Calculated properties

Q: What does r2SCAN meta-GGA give for LuFe₄Ge₂ in Pnnm, No. 58?
A: The formation enthalpy is -0.28 eV per atom.

Task: estimate the r2SCAN meta-GGA result for ZrAsS in Immm, No. 71.
Answer: formation enthalpy -1.42 eV per atom

Q: What does r2SCAN meta-GGA give for rhombohedral strontium uranate?
A: The formation enthalpy is -3.45 eV per atom.
Measurements on SrUO4 (R-3m) find a formation enthalpy of -3.4368 eV/atom (α, 298.15 K, critically selected value from earlier measurements).

Task: estimate the r2SCAN meta-GGA result for SrNiSi₃ in I4mm, No. 107.
Answer: formation enthalpy -0.45 eV per atom